Relaxed structures from a DFT study of EtSH adsorbed on fluorinated bixbyite In2O3(111), with 10.1 F per nm²

They can include metastable forms and reference structures, such as a clean host or a free molecule. Learned potentials proposed many of the starting structures, and made any amorphous part.

A slab (C2F18H6In48O63S), relaxed in r2SCAN+rVV10 with the first 40 atoms held:
138
Lattice="14.3236 0 0 -7.1618 12.4046 0 0 0 30" pbc="T T F"
O -0.072 6.263 5
O 1.769 9.211 5
O -1.705 9.331 5
O 3.417 6.011 5.369
O -3.668 6.436 5.37
O 0.243 12.359 5.369
O 10.505 0.03 5.508
O 8.788 2.981 5.468
O 1.933 3.287 5.507
O 5.347 3.3 5.468
O 7.343 6.12 5.468
O 9.039 9.083 5.508
In -0.003 8.268 5.784
In 6.966 1.944 5.857
In 9.152 5.06 5.857
In 5.36 5.396 5.857
In -1.804 5.543 5.966
In 3.259 8.071 5.965
In -1.462 11.191 5.966
In 10.611 2.016 6.104
In 3.6 2.203 6.105
In 1.517 5.307 6.093
In 7.268 8.181 6.105
In -3.327 8.433 6.094
In 1.802 11.065 6.093
In 0.326 2.225 6.333
In -5.4 11.005 6.333
In 5.066 11.575 6.333
O 1.904 0.682 6.372
O 12.775 1.308 6.37
O 6.798 10.41 6.373
O 5.116 0.781 6.595
O 11.085 4.04 6.595
O 5.277 7.579 6.595
O -0.346 4.232 6.854
O 3.665 9.989 6.854
O -3.326 10.585 6.854
O 1.596 7.308 7.069
O -1.633 7.364 7.07
O 0.03 10.133 7.069
O 7.234 2.202 7.923
O 5.426 5.047 7.944
O 8.799 5.146 7.922
O 10.552 1.81 8.21
O 3.442 2.378 8.221
O 7.462 8.177 8.234
O 1.917 4.907 8.381
O -3.927 8.287 8.355
O 1.979 11.607 8.351
O 0.308 2.001 8.5
O -5.612 11.14 8.482
O 5.309 11.68 8.466
In 2.053 0.84 8.842
In 5.351 1.293 8.761
In 12.58 1.35 8.779
In 10.513 4.037 8.754
In 5.612 7.086 8.812
In 6.863 10.196 8.826
In 7.149 4.074 8.963
In 0.013 4.186 8.988
In -3.59 10.292 8.976
In 3.557 10.324 8.973
In 8.732 1.15 9.092
In 8.93 6.941 9.135
In 1.773 6.982 9.118
In -2.066 7.39 9.12
In 0.251 10.473 9.139
In 3.786 4.28 9.171
O -1.945 3.404 9.55
O 5.179 9.055 9.511
O -3.242 12.328 9.489
O -0.277 6.331 9.598
O -1.596 9.477 9.567
O 6.855 0.095 9.651
O 1.817 9.044 9.733
O 10.795 5.921 9.771
O 3.804 6.469 9.759
O 5.487 3.089 9.949
O 8.92 3.23 9.934
O 7.1 5.906 9.957
O 1.776 0.84 10.948
O 12.742 0.933 10.882
O 7.176 10.467 10.953
O 3.714 10.777 11.049
O 0.156 4.043 11.137
O -3.834 10.183 11.142
O 9.073 0.826 11.166
O 8.829 7.55 11.19
O 3.327 4.125 11.256
F 1.708 6.425 11.324
O -2.018 7.474 11.512
O 0.152 10.556 11.535
F 5.843 7.448 11.567
In -1.603 2.952 11.678
In -1.735 9.502 11.736
In -3.661 12.277 11.701
In 0.088 0.031 11.827
In 7.134 0.205 11.843
In -0.358 6.178 11.79
In 5.334 9.505 11.758
In 3.774 6.39 11.933
In 1.992 9.566 11.921
O 5.214 1.001 11.97
In 9.132 2.916 12.046
F 7.093 3.617 12.003
In 7.43 5.974 12.047
In 10.541 6.466 11.958
In 10.902 0.183 12.075
In 4.986 3.065 12.08
In 8.769 9.392 12.169
F -2.145 4.963 12.36
O 9.274 4.959 12.431
In 1.687 3.715 12.526
F 0.308 8.157 12.542
O 3.599 8.398 12.461
O 11.025 2.213 12.63
F 5.4 5.239 12.586
F 0.018 2.02 12.918
F -2.212 11.009 13.045
F -5.436 11.459 12.996
F 5.54 11.658 12.972
F 2.913 2.208 13.176
F -4.046 8.273 13.248
F 6.942 9.275 13.203
F 2.377 11.296 13.22
F 7.868 1.566 13.313
F 0.321 5.104 13.47
F 2.898 5.249 13.532
F 7.457 6.661 13.901
S 5.225 2.952 14.701
H 6.795 4.797 14.656
H 4.309 3.927 14.87
H 7.517 3.221 15.057
C 6.687 3.897 15.26
C 6.58 4.242 16.733
H 5.733 4.902 16.922
H 7.485 4.772 17.035
H 6.475 3.352 17.353

A slab (C2F18H6In48O63S), relaxed in r2SCAN+rVV10 with the first 40 atoms held:
138
Lattice="14.3236 0 0 -7.1618 12.4046 0 0 0 30" pbc="T T F"
O -0.072 6.263 5
O 1.769 9.211 5
O -1.705 9.331 5
O 3.417 6.011 5.369
O -3.668 6.436 5.37
O 0.243 12.359 5.369
O 10.505 0.03 5.508
O 8.788 2.981 5.468
O 1.933 3.287 5.507
O 5.347 3.3 5.468
O 7.343 6.12 5.468
O 9.039 9.083 5.508
In -0.003 8.268 5.784
In 6.966 1.944 5.857
In 9.152 5.06 5.857
In 5.36 5.396 5.857
In -1.804 5.543 5.966
In 3.259 8.071 5.965
In -1.462 11.191 5.966
In 10.611 2.016 6.104
In 3.6 2.203 6.105
In 1.517 5.307 6.093
In 7.268 8.181 6.105
In -3.327 8.433 6.094
In 1.802 11.065 6.093
In 0.326 2.225 6.333
In -5.4 11.005 6.333
In 5.066 11.575 6.333
O 1.904 0.682 6.372
O 12.775 1.308 6.37
O 6.798 10.41 6.373
O 5.116 0.781 6.595
O 11.085 4.04 6.595
O 5.277 7.579 6.595
O -0.346 4.232 6.854
O 3.665 9.989 6.854
O -3.326 10.585 6.854
O 1.596 7.308 7.069
O -1.633 7.364 7.07
O 0.03 10.133 7.069
O 7.234 2.203 7.923
O 5.426 5.047 7.944
O 8.799 5.146 7.922
O 10.553 1.81 8.21
O 3.442 2.378 8.221
O 7.463 8.177 8.234
O 1.917 4.907 8.38
O -3.927 8.286 8.355
O 1.98 11.606 8.35
O 0.308 2.001 8.5
O -5.611 11.139 8.482
O 5.309 11.679 8.466
In 2.053 0.84 8.842
In 5.352 1.293 8.761
In 12.58 1.35 8.779
In 10.513 4.037 8.754
In 5.612 7.086 8.812
In 6.863 10.196 8.826
In 7.149 4.074 8.963
In 0.013 4.186 8.988
In -3.59 10.292 8.976
In 3.558 10.323 8.973
In 8.732 1.15 9.091
In 8.93 6.941 9.136
In 1.774 6.981 9.118
In -2.066 7.39 9.12
In 0.252 10.472 9.139
In 3.787 4.28 9.172
O -1.944 3.404 9.55
O 5.179 9.054 9.511
O -3.241 12.328 9.488
O 6.855 0.095 9.649
O -0.277 6.331 9.598
O -1.595 9.476 9.567
O 1.817 9.043 9.733
O 10.795 5.92 9.771
O 3.805 6.469 9.759
O 5.488 3.089 9.949
O 8.921 3.229 9.933
O 7.1 5.905 9.959
O 1.777 0.84 10.949
O 12.743 0.932 10.882
O 7.177 10.466 10.953
O 3.715 10.776 11.049
O 0.157 4.043 11.137
O -3.833 10.182 11.142
O 9.075 0.825 11.164
O 8.829 7.548 11.191
O 3.327 4.124 11.256
F 1.708 6.425 11.324
O -2.018 7.474 11.512
O 0.153 10.555 11.534
F 5.843 7.446 11.568
In -1.602 2.951 11.678
In -1.734 9.501 11.736
In -3.66 12.277 11.701
In 0.088 0.03 11.827
In 7.135 0.204 11.841
In -0.358 6.177 11.79
In 5.335 9.504 11.758
In 3.774 6.389 11.934
In 1.993 9.565 11.921
O 5.215 1.001 11.97
In 9.134 2.916 12.044
F 7.094 3.614 12.004
In 7.43 5.973 12.05
In 10.542 6.465 11.958
In 10.903 0.182 12.074
In 4.986 3.065 12.081
In 8.77 9.391 12.169
F -2.144 4.962 12.36
O 9.275 4.958 12.431
In 1.688 3.716 12.527
F 0.308 8.158 12.542
O 3.599 8.398 12.461
O 11.026 2.212 12.63
F 5.401 5.237 12.587
F 0.019 2.019 12.918
F -2.21 11.009 13.044
F -5.435 11.458 12.996
F 5.541 11.656 12.972
F 2.914 2.209 13.177
F -4.046 8.272 13.248
F 6.944 9.273 13.203
F 2.377 11.296 13.219
F 7.871 1.562 13.311
F 0.321 5.104 13.47
F 2.898 5.248 13.532
F 7.452 6.654 13.906
S 5.235 2.942 14.7
H 6.768 4.818 14.707
H 4.322 3.918 14.887
H 7.538 3.234 14.953
C 6.708 3.876 15.25
C 6.681 4.101 16.75
H 7.589 4.631 17.041
H 5.829 4.717 17.041
H 6.636 3.161 17.3

A slab (C2F18H6In48O63S), relaxed in r2SCAN+rVV10 with the first 40 atoms held:
138
Lattice="14.3236 0 0 -7.1618 12.4046 0 0 0 30" pbc="T T F"
O -0.072 6.263 5
O 1.769 9.211 5
O -1.705 9.331 5
O 3.417 6.011 5.369
O -3.668 6.436 5.37
O 0.243 12.359 5.369
O 10.505 0.03 5.508
O 8.788 2.981 5.468
O 1.933 3.287 5.507
O 5.347 3.3 5.468
O 7.343 6.12 5.468
O 9.039 9.083 5.508
In -0.003 8.268 5.784
In 6.966 1.944 5.857
In 9.152 5.06 5.857
In 5.36 5.396 5.857
In -1.804 5.543 5.966
In 3.259 8.071 5.965
In -1.462 11.191 5.966
In 10.611 2.016 6.104
In 3.6 2.203 6.105
In 1.517 5.307 6.093
In 7.268 8.181 6.105
In -3.327 8.433 6.094
In 1.802 11.065 6.093
In 0.326 2.225 6.333
In -5.4 11.005 6.333
In 5.066 11.575 6.333
O 1.904 0.682 6.372
O 12.775 1.308 6.37
O 6.798 10.41 6.373
O 5.116 0.781 6.595
O 11.085 4.04 6.595
O 5.277 7.579 6.595
O -0.346 4.232 6.854
O 3.665 9.989 6.854
O -3.326 10.585 6.854
O 1.596 7.308 7.069
O -1.633 7.364 7.07
O 0.03 10.133 7.069
O 7.233 2.203 7.924
O 5.428 5.045 7.944
O 8.799 5.146 7.923
O 10.553 1.81 8.21
O 3.444 2.379 8.22
O 7.462 8.176 8.234
O 1.918 4.906 8.38
O -3.926 8.289 8.355
O 1.978 11.606 8.352
O 0.308 2.001 8.498
O -5.61 11.137 8.48
O 5.309 11.678 8.466
In 2.053 0.838 8.836
In 5.352 1.296 8.76
In 12.581 1.349 8.78
In 10.514 4.037 8.755
In 5.613 7.085 8.81
In 6.863 10.195 8.826
In 7.149 4.073 8.965
In 0.014 4.185 8.989
In -3.59 10.297 8.98
In 3.557 10.322 8.973
In 8.733 1.15 9.09
In 8.933 6.942 9.134
In 1.773 6.98 9.117
In -2.064 7.391 9.12
In 0.25 10.47 9.14
In 3.788 4.279 9.171
O 5.179 9.052 9.511
O -3.237 12.335 9.496
O -1.944 3.403 9.551
O -0.277 6.329 9.598
O -1.599 9.479 9.567
O 6.854 0.095 9.651
O 1.816 9.042 9.732
O 10.797 5.921 9.77
O 3.806 6.469 9.755
O 8.92 3.229 9.934
O 5.488 3.087 9.958
O 7.1 5.904 9.959
O 1.762 0.821 10.93
O 12.739 0.93 10.882
O 7.173 10.461 10.952
O 3.712 10.774 11.05
O 0.162 4.041 11.138
O -3.835 10.196 11.147
O 9.074 0.828 11.164
O 8.835 7.554 11.186
O 3.329 4.133 11.255
F 1.709 6.429 11.318
O -2.014 7.475 11.512
O 0.149 10.549 11.533
F 5.843 7.443 11.572
In -1.598 2.949 11.679
In -1.748 9.505 11.739
In -3.665 12.298 11.71
In 0.083 0.025 11.826
In 7.14 0.199 11.835
In -0.355 6.176 11.791
In 5.333 9.502 11.758
In 3.774 6.383 11.929
In 1.99 9.556 11.921
O 5.227 1.004 12.013
In 9.14 2.913 12.046
F 7.099 3.587 12.031
In 7.435 5.977 12.045
In 10.543 6.468 11.957
In 10.901 0.179 12.076
In 4.976 3.073 12.094
In 8.769 9.393 12.172
F -2.144 4.961 12.356
O 9.276 4.957 12.423
In 1.692 3.711 12.532
F 0.315 8.152 12.55
O 3.6 8.392 12.461
O 11.029 2.209 12.632
F 5.412 5.233 12.592
F 0.02 2.017 12.917
F -5.441 11.461 12.999
F 5.536 11.655 12.974
F 2.905 2.146 13.087
F -2.213 11.009 13.055
F -4.034 8.281 13.241
F 6.94 9.281 13.205
F 2.373 11.29 13.216
F 7.905 1.522 13.338
F 0.319 5.097 13.471
F 2.895 5.243 13.52
F 7.515 6.693 13.885
H 6.295 2.004 14.501
H 7.025 4.58 14.615
S 5.292 2.881 14.719
H 4.826 5.761 15.068
C 6.332 4.241 15.381
C 5.456 5.376 15.868
H 6.897 3.79 16.197
H 6.099 6.19 16.202
H 4.815 5.06 16.692

A slab (C2F18H6In48O63S), relaxed in r2SCAN+rVV10 with the first 40 atoms held:
138
Lattice="14.3236 0 0 -7.1618 12.4046 0 0 0 30" pbc="T T F"
O -0.072 6.263 5
O 1.769 9.211 5
O -1.705 9.331 5
O 3.417 6.011 5.369
O -3.668 6.436 5.37
O 0.243 12.359 5.369
O 10.505 0.03 5.508
O 8.788 2.981 5.468
O 1.933 3.287 5.507
O 5.347 3.3 5.468
O 7.343 6.12 5.468
O 9.039 9.083 5.508
In -0.003 8.268 5.784
In 6.966 1.944 5.857
In 9.152 5.06 5.857
In 5.36 5.396 5.857
In -1.804 5.543 5.966
In 3.259 8.071 5.965
In -1.462 11.191 5.966
In 10.611 2.016 6.104
In 3.6 2.203 6.105
In 1.517 5.307 6.093
In 7.268 8.181 6.105
In -3.327 8.433 6.094
In 1.802 11.065 6.093
In 0.326 2.225 6.333
In -5.4 11.005 6.333
In 5.066 11.575 6.333
O 1.904 0.682 6.372
O 12.775 1.308 6.37
O 6.798 10.41 6.373
O 5.116 0.781 6.595
O 11.085 4.04 6.595
O 5.277 7.579 6.595
O -0.346 4.232 6.854
O 3.665 9.989 6.854
O -3.326 10.585 6.854
O 1.596 7.308 7.069
O -1.633 7.364 7.07
O 0.03 10.133 7.069
O 7.245 2.199 7.919
O 5.443 5.052 7.934
O 8.785 5.147 7.927
O 10.556 1.81 8.21
O 3.438 2.367 8.212
O 7.465 8.178 8.244
O 1.904 4.911 8.345
O -3.931 8.283 8.364
O 2.002 11.603 8.369
O 0.322 1.998 8.501
O -5.612 11.137 8.513
O 5.32 11.669 8.476
In 5.365 1.283 8.731
In 12.59 1.349 8.773
In 10.506 4.026 8.756
In 5.61 7.096 8.808
In 2.06 0.84 8.861
In 6.866 10.189 8.912
In 7.154 4.079 8.961
In 0.012 4.187 8.981
In -3.566 10.287 8.968
In 3.595 10.313 9.004
In 8.742 1.149 9.1
In 3.771 4.293 9.102
In 1.759 6.991 9.11
In -2.075 7.382 9.116
In 0.267 10.488 9.134
In 8.917 6.934 9.153
O -1.942 3.405 9.539
O -3.22 12.326 9.494
O -0.285 6.323 9.57
O 5.201 9.033 9.58
O -1.568 9.473 9.559
O 6.857 0.112 9.671
O 3.793 6.464 9.715
O 1.833 9.059 9.715
O 10.78 5.904 9.758
O 5.468 3.088 9.889
O 8.908 3.223 9.946
O 7.06 5.895 10.002
O 12.809 0.954 10.863
O 1.852 0.878 10.989
O 0.159 4.055 11.129
O -3.776 10.167 11.127
O 7.156 10.462 11.064
O 3.789 10.765 11.11
O 9.107 0.809 11.163
O 3.258 4.142 11.173
O 8.817 7.518 11.208
F 1.664 6.459 11.291
O -2.037 7.448 11.453
O 0.185 10.575 11.517
In -1.582 2.955 11.667
F 5.789 7.382 11.723
In -1.664 9.456 11.732
In -3.593 12.247 11.698
In 0.149 0.061 11.844
In -0.38 6.164 11.769
In 7.165 0.217 11.867
In 4.916 3.056 11.942
In 3.742 6.326 11.879
In 10.532 6.429 11.942
In 1.999 9.575 11.887
F 7.037 3.503 12.038
In 5.334 9.462 11.981
In 10.948 0.196 12.076
O 5.24 1.031 12.053
In 9.126 2.894 12.069
In 7.398 5.927 12.102
In 8.867 9.387 12.144
O 9.248 4.933 12.42
F -2.165 4.953 12.355
O 3.497 8.308 12.395
In 1.684 3.729 12.546
F 0.215 8.185 12.531
O 11.047 2.225 12.607
F 5.311 5.073 12.619
F 0.146 2.092 12.929
F -2.148 10.998 13.008
F -5.333 11.475 12.991
F 5.644 11.977 13.083
F 3.172 2.444 13.237
F -3.974 8.227 13.232
F 2.396 11.286 13.236
F 7.949 1.515 13.341
F 7.195 9.091 13.267
F 0.275 5.114 13.464
F 2.822 5.295 13.489
F 7.296 6.4 14.006
H 5.303 7.386 14.429
S 4.955 9.752 14.69
H 3.626 9.958 14.68
H 2.824 7.62 14.959
C 4.931 8.002 15.246
C 3.572 7.57 15.752
H 5.691 7.955 16.027
H 3.623 6.533 16.087
H 3.245 8.186 16.591
